According to r2SCAN meta-GGA, t-Hf0.5Zr0.5O2 (space group P42/nmc) with 6.25% of the anion sites occupied by Se (cell and ions relaxed to zero stress, single Hf16Zr16O60Se4 SQS cell) (remark: the same calculation in r2SCAN+rVV10 missed its lab check; the tetragonal cell is distorted, and is tetragonal only on average) has an energy relative to the polar Pca21 phase of 27.5 meV per formula unit.

According to r2SCAN meta-GGA, lanthanum- and hydrogen-doped tetragonal HfO2 (space group P42/nmc) with La on 6.25% of the cation sites and H on 3.12% of the anion sites (cell and ions relaxed to zero stress, single Hf30La2O62H2 SQS cell) (remark: the same calculation in r2SCAN+rVV10 missed its lab check; the tetragonal cell is distorted, and is tetragonal only on average) has an energy relative to the polar Pca21 phase of 64.5 meV per formula unit.

According to HSE06 on r2SCAN+rVV10 geometries, monoclinic (P21/c) HfO2 with Sr on 3.12% of the cation sites, compensating vacancies on 1.56% of the O sites and uncompensated vacancies on 3.12% of the O sites (stress-free, one quasi-random Hf31SrO61 cell) (remark: not checked against measurements) has an energy relative to the polar Pca21 phase of -46.3 meV per formula unit.

According to r2SCAN+rVV10, Hf0.5Zr0.5O2 in the monoclinic P21/c phase, anion-doped with Se on 3.12% of anion sites (cell and ions relaxed to zero stress, single Hf16Zr16O62Se2 SQS cell) (remark: not checked against measurements) has an energy relative to the polar Pca21 phase of -53.0 meV per formula unit.

At the r2SCAN+rVV10 level, orthorhombic antipolar ZrO2 (space group No. 61, Pbca) containing holmium on 18.8% of its cation sites and charge-balancing oxygen vacancies on 4.69% of its O sites (cell and ions relaxed to zero stress, single Zr26Ho6O61 SQS cell) (remark: not checked against measurements; the polar phase is strongly distorted; a more distorted form of the stress-free polar phase is lower; the antipolar phase is strongly distorted; a more distorted form of the stress-free antipolar phase is lower) shows an energy relative to the polar Pca21 phase of -10.4 meV per formula unit.

At the HSE06 on r2SCAN+rVV10 geometries level, antipolar Pbca ZrO2 co-doped with 12.5% Y and 6.25% Ge on the cation sublattice and charge-compensated by 3.12% vacancies on the O sublattice (cell and ions relaxed to zero stress, single Zr26Y4Ge2O62 SQS cell) (remark: not checked against measurements; the polar phase is strongly distorted) shows an energy relative to the polar Pca21 phase of 8.9 meV per formula unit.

According to r2SCAN+rVV10, monoclinic (P21/c) HfO2 with Si on 3.12% of the cation sites and Sn on 3.12% of the cation sites (stress-free, one quasi-random Hf30SiSnO64 cell) (remark: not checked against measurements) has an energy relative to the polar Pca21 phase of -39.6 meV per formula unit.

According to HSE06 on r2SCAN+rVV10 geometries, antipolar orthorhombic (Pbca) HfO2 with La on 12.5% of the cation sites and compensating vacancies on 3.12% of the O sites, the dopants filling adjacent cation planes in turn normal to the polar phase's c axis (relaxed lattice, Hf28La4O62 simulation cell) (remark: not checked against measurements; the polar phase is strongly distorted) has an energy relative to the polar Pca21 phase of -13.9 meV per formula unit.

According to r2SCAN meta-GGA, HfO2 in the orthorhombic Pbcn structure with 3.12% Y and 3.12% P substitution on the cation sublattice (cell and ions relaxed to zero stress, single Hf30YPO64 SQS cell) (remark: not checked against measurements) has an energy relative to the polar Pca21 phase of 26.9 meV per formula unit.

At the r2SCAN+rVV10 level, 12.5 cat.% La + 6.25 cat.% Si co-doped tetragonal HfO2 (P42/nmc) with compensating O vacancies on 3.12% of O sites (cell and ions relaxed to zero stress, single Hf26La4Si2O62 SQS cell) (remark: this method missed its lab check; the tetragonal cell is distorted, and is tetragonal only on average) shows an energy relative to the polar Pca21 phase of -46.6 meV per formula unit.

According to HSE06 on r2SCAN+rVV10 geometries, the tetragonal polymorph of HfO2 (P42/nmc) with 3.12% of its cation sites taken by Y and 3.12% by V (cell and ions relaxed to zero stress, single Hf30YVO64 SQS cell) (remark: the same calculation in r2SCAN+rVV10 missed its lab check; the tetragonal cell is distorted, and is tetragonal only on average) has an energy relative to the polar Pca21 phase of 26.1 meV per formula unit.

At the HSE06 on r2SCAN+rVV10 geometries level, (Al, W) co-doped monoclinic ZrO2 (P21/c) with 6.25% Al and 3.12% W on the cation sites (cell and ions relaxed to zero stress, single Zr29Al2WO64 SQS cell) (remark: not checked against measurements) shows an energy relative to the polar Pca21 phase of -53.2 meV per formula unit.

At the DFT-LDA level, monoclinic (P21/c) HfO2 with Eu on 6.25% of the cation sites and compensating vacancies on 1.56% of the O sites (stress-free, one quasi-random Hf30Eu2O63 cell) (remark: not checked against measurements) shows an energy relative to the polar Pca21 phase of -32.9 meV per formula unit.

According to DFT (PBEsol), monoclinic P21/c Hf0.5Zr0.5O2 with 12.5% cation-site Eu doping and 3.12% of O sites vacant for charge compensation (cell and ions relaxed to zero stress, single Hf14Zr14Eu4O62 SQS cell) (remark: not checked against measurements) has an energy relative to the polar Pca21 phase of -25.3 meV per formula unit.

According to r2SCAN meta-GGA, lanthanum- and chlorine-doped tetragonal Hf0.5Zr0.5O2 (space group P42/nmc) with La on 6.25% of the cation sites and Cl on 3.12% of the anion sites (cell and ions relaxed to zero stress, single Hf15Zr15La2O62Cl2 SQS cell) (remark: the same calculation in r2SCAN+rVV10 missed its lab check; the tetragonal cell is distorted, and is tetragonal only on average) has an energy relative to the polar Pca21 phase of 25.3 meV per formula unit.

According to HSE06 on r2SCAN+rVV10 geometries, monoclinic (P21/c) HfO2 with Mg on 6.25% of the cation sites and Ta on 12.5% of the cation sites (stress-free, one quasi-random Hf26Ta4Mg2O64 cell) (remark: not checked against measurements) has an energy relative to the polar Pca21 phase of -81.1 meV per formula unit.

At the r2SCAN meta-GGA level, monoclinic (P21/c) ZrO2 with V on 6.25% of the cation sites and N on 3.12% of the anion sites (stress-free, one quasi-random Zr30V2O62N2 cell) (remark: not checked against measurements) shows an energy relative to the polar Pca21 phase of -49.8 meV per formula unit.

At the HSE06 on r2SCAN+rVV10 geometries level, the tetragonal (P42/nmc) phase of Hf0.75Zr0.25O2 doped with Ca on 3.12% of cation sites, with 1.56% of the O sites vacant for charge compensation (cell and ions relaxed to zero stress, single Hf23Zr8CaO63 SQS cell) (remark: the same calculation in r2SCAN+rVV10 missed its lab check) shows an energy relative to the polar Pca21 phase of 45.1 meV per formula unit.